Simulation summary

HSE06 run on Ca₆AgGa₅(010) surface (Cmmm), 23.0 Å slab finished: computed bandgap = 0.00 eV
PBEsol run on ScMoO₂(112̄0) surface (R3̄m), 9.1 Å slab (remark: doubtful: the cell isn't fully relaxed) finished: DOS within ~0.2 eV of E_F = 0.573 states/eV per atom
r²SCAN run on Ru7SSi8 (P1), middle pair (remark: doubtful: a label or description may not fit the structure that was computed) finished: minimum distance between the two sulfur atoms = 2.762 Å
LDA run on ordered In₀.₅Ga₀.₅S₀.₃₇₅Se₀.₆₂₅ (P3m1), neutral antisite sulfur on the selenium sublattice (S(Se)) (site 1 of 5), 48-atom supercell, referenced to the pure elements (remark: doubtful: it includes the strain energy of another functional's geometry) finished: energy of formation = -0.35 eV
r²SCAN+rVV10 run on NiSi2 (Fm-3m), Mo substituting for Ni, 1 in 16 finished: substitution energy E_sub = 1.47 eV
rVV10 run on HfSnS2Te2 (P-3m1), neutral H interstitial, 24-atom cell finished: greatest distance moved by any host atom = 0.228 Å
LDA run on high tridymite (SiO₂) finished: computed bandgap = 5.33 eV; vs lab value: SiO2 (phase not stated): band gap 9.0 eV (300 K)
r²SCAN+rVV10 run on K2NaMnCl6 (I4/m), neutral Cl interstitial, 30-atom cell (remark: doubtful: the run may have ended in a false, metastable or unconverged electronic or spin state) finished: computed width of the largest electronic gap close to E_F = 1.314 eV, computed occupied-unoccupied gap = 0.493 eV
SevenNet-l3i5 (machine-learned potential) run on TiRu₃Al₂ (P4/mmm) finished: volume = 14.1 Å^3/atom
r²SCAN+D3(BJ)-ATM run on Ra₂YOsO₆ (Fm3̄m), substitutional potassium on the radium site (K(Ra)), on 1 of 8 sublattice sites (remark: not the ground state) finished: substitution energy E_sub = 2.89 eV
HSE06 run on Zr₄CoAg(101) surface (P4/mcc), 8.3 Å slab finished: computed bandgap = 0.00 eV
r²SCAN run on Sr3In3SnGe2H3 (R3) finished: electron band mass = 0.26 m_0
rVV10 run on ordered Hf₀.₂Ti₀.₈S₀.₈Se₁.₂ (P3m1) finished: DOS within ~0.4 eV of E_F = 0.385 states/eV per atom, Voigt–Reuss–Hill shear modulus = 23.29 GPa, Young's modulus E in the Hill approximation = 57.98 GPa, elastic modulus C11 = 113.3 GPa, elastic modulus C12 = 25.86 GPa, elastic modulus C13 = 16.19 GPa
MACE-MPA-0 (machine-learned potential) run on Fe2AlSi (Pm-3m), neutral Fe-on-Al antisite (8-fold site), 32-atom cell, from the pure elements finished: energy of formation = 0.85 eV
PET-OMAD-S (machine-learned potential) run on Ba2Sn2Sb3 (P-1), neutral Sn-on-Sb antisite (site 2 of 3), 28-atom cell, from the pure elements finished: energy of formation = 0.10 eV
r²SCAN run on SrRuSi₃(100) surface (I4mm), 8.4 Å slab finished: mean nearest-neighbor separation = 2.530 Å, slab thickness between the outermost nuclei = 6.533 Å, minimum nearest-neighbour distance = 2.325 Å